With r²SCAN+rVV10 on rev-vdW-DF2 geometries, we obtain for an ordered monolayer of the amine C4H11N (R-NH2 → RNH2*, R = butyl) on clean silver (111) surface (packing density 3.97 molecules/nm², 2 per supercell) (remark: this kind of calculation missed its lab check; such changes were mostly too negative; not every molecule is bonded to the surface) an overlayer-induced change in work function ΔW of -1.56 eV.
Calculations on anatase TiO$_{2}$:Y,Li (1 Y replacing Ti, 1 interstitial Li, 16-formula-unit cell) (minimum-energy configuration among those examined, symmetry P1, at zero applied stress) with r²SCAN+rVV10 (remark: not checked against measurements) yield a calculated VBM–CBM gap of 2.5 eV.
Calculations on an In atom (bonded to 6 O; 3.38 Å from the defect) at an O vacancy (charge +2; the missing O was bonded to 2 In and 1 Ga; nearest metals In at 2.0 Å, In at 2.3 Å, Ga at 2.5 Å, In at 3.1 Å and In at 3.4 Å) in amorphous In-Ga-Zn oxide (In:Ga:Zn = 2:1:1) with LAK on r²SCAN geometries (remark: such values missed their lab check, which had only other elements; a learned potential made the glass; includes a lasting rearrangement of the glass) yield a ¹¹⁵In quadrupolar coupling constant C_Q of 173 MHz.
With LAK on r²SCAN geometries, we obtain for an In atom (neighbours O at 2.05, 2.05 and 2.14 Å; nearest metal Zn at 3.34 Å; 1.96 Å from the defect) with the most spin in its sphere at an O vacancy with one H 2.7 Å away (charge 0; as H on metal; the missing O was bonded to 2 In and 2 Zn; the metals nearest to the vacant site are In at 2.0 Å, Zn at 2.0 Å, In at 2.2 Å, Zn at 2.7 Å and Ga at 3.6 Å) in amorphous In-Ga-Zn oxide (In:Ga:Zn = 5:1:6) (remark: not checked against measurements; a learned potential made the glass; the isotropic part lacks core polarization; this form is never the stable one in HSE06) an isotropic part of the ¹¹⁵In hyperfine tensor of 4913 MHz, a ¹¹⁵In HFCC (smallest-magnitude principal component) of 4791 MHz, an A$_{mid}$(¹¹⁵In) (hyperfine principal value of intermediate magnitude) of 4793 MHz and a ¹¹⁵In hyperfine coupling tensor principal component (largest in magnitude) of 5157 MHz.
Calculations on an O atom (bonded to 2 In and 1 Ga at 1.81 to 2.10 Å) in amorphous In-Ga oxide (In:Ga = 1:1) (defect-free, quenched sample 7) with r2SCAN (remark: such values missed their lab check; a learned potential made the glass) yield a C_Q (e²qQ/h) of ¹⁷O of 4.94 MHz and an asymmetry parameter η of the electric field gradient tensor of 0.51.
With r²SCAN molecular dynamics, we obtain for one impact of a neutral 25 eV Ar atom on Si(111), with one H on each top Si atom, after 5.2 exchanges per nm² of H for Cl (incident along the normal, aimed at a point 0.1 Å from the highest Si atom, on a line that passes 0.10 Å from H 1.5 Å above the top and 0.10 Å from Si at the top, slab at 0 K) (remark: one trajectory, not a mean) a maximum recoil energy E$_{r}$,max of H slab atoms of 7.11 eV.
Calculations on the gas-phase ligand exchange TaH3Cp2 + AlCl3 → TaH3CpCl + AlCpCl2 with ωB97X-D3(BJ) yield an entropy change at 298 K and 1 bar from the separated reactants to the singlet activated complex of step 1 of 2 of -173.1 J/(mol K) and a vibrational zero-point term in H(TS) − H(separated reactants) for elementary step 1 of 2 along the singlet route of 0.6 kJ/mol.
With r²SCAN on r²SCAN+rVV10 geometries, we obtain for a C atom (in CH3; bonded to 3 H, and to C of the surface) of reacted InMe3 (split into CH3In (on C and Si), CH3 (on Si) and CH3 (on C)) on bare 4H-polytype SiC(11-20) (surface coverage 0.93 nm⁻²) (remark: other products may be lower) a Bader atomic charge q(C) in the electronic ground state of -0.07 e, an atoms-in-molecules (AIM) charge on C with the core vacancy present and its charge counted of -1.10 e and an extra electrons in the adsorbate's Bader volumes with the core hole relative to the ground state (overestimate of charge transfer) of 0.55.
Calculations on the 14 non-hydroxyl O atoms (those within 4 Å of the defect) at interstitial H (charge +1; as a hydroxyl; nearest metals Ga at 2.4 Å, Ga at 2.5 Å, In at 2.6 Å, Ga at 2.7 Å and In at 3.0 Å) in a-InGaZnO (In:Ga:Zn = 1:2:1) with r2SCAN (remark: not checked against measurements; a learned potential made the glass; without the cell's charged background, about 0.2 eV higher per unit of positive charge) yield an average defect-induced change in the initial-state O 1s binding energy of the same atoms of 0.10 eV.
Calculations on an O atom (bonded to 4 In at 2.04 to 2.35 Å) in a-InZnO (In:Zn = 2:1) (sample 8, generated by quenching, no defect introduced) with r2SCAN (remark: such values missed their lab check; a learned potential made the glass) yield a C_Q (e²qQ/h) of ¹⁷O of -1.87 MHz and an asymmetry parameter η of the electric field gradient tensor of 0.89.
Calculations on Fe on the Ga site complexed with Mg on the Ga site in gallium nitride (charge 0, spin 2, about Cs symmetry, nucleus: Fe with 4 N at 1.85 to 1.93 Å, part of the defect and with the most spin) with r²SCAN on HSE06 geometries yield a local spin population from Voronoi analysis of 3.493 electrons.
Calculations on CF3C(OH)=CHC(O)CF3 adsorbed on the bare Ti(0001) surface (undissociated, 0.84 molecules/nm²) with r²SCAN+rVV10 (remark: this method missed its lab check; the slab's magnetism is unchecked; the slab's magnetism is probably much exaggerated; at best metastable, as a reacted form is lower in r2SCAN+rVV10) yield an adsorption energy, defined as E(adsorbate/surface) − E(surface) − E(free adsorbate) of -5.54 eV.
With TASK on r²SCAN geometries, we obtain for scandium-doped InAs (F-43m) with a dopant concentration of 2.8×10²⁰ atoms/cm³ (1.56% of the indium replaced) (periodic impurity array (q = 0), undoped r2SCAN+rVV10 latt. params., w/o SOC) (remark: not checked against measurements) a band center of the lowest Sc d-derived CB state above the valence-band maximum of 2.24 eV, an onset of the lowest Sc d-derived states in the conduction band above the valence band maximum of 2.17 eV, an E$_{top}$ − E$_{VBM}$ of the lowest Sc d resonance in the conduction band of 2.33 eV, a filling fraction of the lowest-lying Sc d state in the conduction band of 0.0 % and a PDOS weight on Sc of the lowest Sc-d conduction-band level of 57 %.
Calculations on an O atom (neighbours Zn at 1.97 Å (which has 4 O), Zn at 2.09 Å (5 O), In at 2.10 Å (5 O), In at 2.18 Å (6 O)) in a-InGaZnO (In:Ga:Zn = 2:1:2) (quenched structure 7, no defects, broadening of 1 eV, energy axis shifted so the ZnO peak matches experiment) with r²SCAN with half a core hole (remark: not checked against measurements; a learned potential made the glass) yield an O K-edge absorption cross section at the 1st of 2 peaks of 1.01 Mb and an O K-edge XAS peak cross-section (peak 2 of 2) of 0.85 Mb.
With HSE06 on r²SCAN geometries, we obtain for an O atom (bonded to 4 In; 3.84 Å from the defect) at interstitial H (charge -1; as a hydroxyl; nearest metals In at 2.5 Å, In at 2.6 Å, In at 2.8 Å, In at 2.9 Å and In at 3.0 Å) in amorphous In$_{2}$O$_{3}$ (a-In$_{2}$O$_{3}$) (remark: such values missed their lab check; a learned potential made the glass; it may ionize in a larger cell; metals trap two of the electrons, and in HSE06 such forms are almost never as stable as charge +1; includes a lasting rearrangement of the glass) a C_Q (e²qQ/h) of ¹⁷O of -1.79 MHz.
Calculations on Ti on Hf's site next to interstitial H in HfSiO4 (space group I41/amd) (charge 0, C1 symmetry) with HSE06 at r²SCAN's lattice yield a d(H–O) at the defect of 0.981 Å and a H···A distance (A = nearest acceptor faced by the defect H, here O) of 2.055 Å.
Calculations on the nearest metal to an H on metal at an O vacancy holding one H (charge -1; with two electrons trapped on metals) in amorphous In-Ga-Zn oxide (In:Ga:Zn = 1:1:2) with r²SCAN ΔSCF (remark: not checked against measurements; a learned potential made the glass; without the cell's charged background, about 0.2 eV higher per unit of positive charge; most sites may ionize in a larger cell; some sites include a lasting rearrangement of the glass; most sites are probably less stable than at charge +1) yield an average Ga 2p binding energy shift for 10 sites occupied by Ga, with respect to the Ga average in the defect-free film of -0.06 eV, a Ga 2p CLS (min. of 10 Ga sites, site BE minus average Ga BE in the defect-free film) of -0.27 eV and a XPS binding-energy shift of Ga 2p from the gallium average in the defect-free film (highest value among 10 sites where the probed atom is Ga) of 0.37 eV.
With TASK on r²SCAN geometries, we obtain for c-Ge (Fd-3m) containing 1.4×10²¹ O atoms per cm³ on lattice sites (3.12 at.%) (periodic array of neutral dopants, at the undoped r2SCAN lattice, site symmetry mm2, no spin-orbit coupling, conduction band edge taken at L) (remark: not checked against measurements; the host is distorted throughout the cell; another form is close in energy, and other methods may prefer it; its carriers are neither clearly free nor bound; the conduction band edge is ill-defined) a doping-induced shift of the fourth-lowest split conduction-band-edge level of 0.400 eV and a spectral weight, fourth-lowest split CBM level of 16 %.
With DD-PBE0 on HSE06 geometries, we obtain for Ca on the Y site complexed with Hf on the Y site in cubic yttrium oxide (space group Ia-3) (charge -1, spin 1/2, on the Y site with 6 O at a mean 2.28 Å and the Y site with 6 O at a mean 2.28 Å, about C1 symmetry, nucleus: O with 4 Y at 2.22 to 2.28 Å, 4.15 Å from the atom with the most spin) a ¹⁷O A$_{iso}$ of -16.6 MHz, a ¹⁷O anisotropic hfi parameter (A∥ − a)/2 of -3.64 MHz, a quadrupolar coupling constant χ of oxygen-17 of -0.89 MHz and a local spin population from Voronoi analysis of 0.068 electrons.
With r²SCAN+rVV10, we obtain for the band of the bend of OH bonded to Si (mixed with the Si-O stretch of OH bonded to Si; 2 modes per cell) at the reacting site after the step O-H* + O-HfI3* → (O)2HfI2* + HI (earlier: HfI4 binds at O-H and loses I as HI) on a-SiO$_{2}$ terminated by OH at an areal density of 4.1 nm⁻² (1.5 nm² supercell) (remark: not checked against measurements; one small patch, and a learned potential made the glass; the product may have lower forms; less sure, as it couples to atoms that were held) an out-of-plane IR intensity per cell of 34 km/mol.
Calculations on Cl on O's site in amorphous InGaZnO4 of low density (4.75 g/cm³) (at an O site originally bonded to Zn at 2.06 Å, In at 2.07 Å, In at 2.09 Å, Fermi level at the conduction band minimum, against ½Cl2 and ½O2) with DD-PBE0 (remark: a learned potential made the glass; not checked against measurements; one site in one model; includes a lasting rearrangement of the glass) yield a formation energy of the defect in the +1 charge state of 1.58 eV.
With r2SCAN, we obtain for S segregated to the coincidence interface between Ru(0001) and Ta-terminated TaN(0001) in the WC structure (solute at the most compressed of the Ru sites, 1.01 nm² of interface per solute, matching 16:13 surface unit cells, rotated 13.9°, TaN at 2.2% and 2.2% strain) (remark: not checked against measurements; an idealized interface, with no sites tried inside the TaN) a segregation energy from substitutional solution in bulk ruthenium (negative when the solute is bound) of -0.57 eV.
With harmonic transition-state theory on r²SCAN+rVV10//rev-vdW-DF2, we obtain for the reaction CH3CH(CH3)NCHCH3* → CH3CH(CH3)NCCH3* + H* on Al/Cu-terminated θ-CuAl2(101) (remark: the same calculation in rev-vdW-DF2 missed its lab check on barriers) a log10 k$_{fwd}$ (s⁻¹) at 200 °C of 7.0, a log10 k$_{fwd}$ (s⁻¹) at 300 °C of 8.2, a log10 k$_{fwd}$ (s⁻¹) at 400 °C of 9.0, a log10(k$_{rev}$/s⁻¹) at 300 °C, per site at unit coverages of 5.5 and a log10 of the reactive sticking coefficient at 300 °C of 0.0.
Calculations on a surface Zn atom (bonded to 3 O, and to O of the adsorbate; 1.3 Å below the adsorbate-free surface's top heavy atom) beside intact adsorbed H2O on hydroxylated wurtzite ZnO(0001) (5.6 bridging OH/nm²) (surface coverage 0.92 nm⁻²) with r²SCAN ΔSCF on r²SCAN+rVV10 geometries (remark: the slab has an unscreened polarization field; the slab's own field lowers the top's lines by roughly 0.2 eV against the substrate's; its calibration, in a metal, may not carry over; a bond of the surface opens) yield a binding energy E$_{b}$ of the zinc 2p3/2 level with respect to the vacuum level of the surface without adsorbates (calibrated to one measured line) of 1024.44 eV.